DFT results

[DFT (PBEsol)] CaPtPdGe2 (I-4m2), in the unit cell of CaCoPdGe2: DOS near E_F (about ±0.2 eV) = 0.557 states/eV per atom